{"formula": "HfZrBr7Cl", "sg": "P1", "xc": "DFT (LDA)", "remark": "doubtful: it includes the strain energy of another functional's geometry", "excess enthalpy over a mechanical mixture of P2 HfZrCl8 and P2 HfZrBr8 [meV per atom]": 0.542}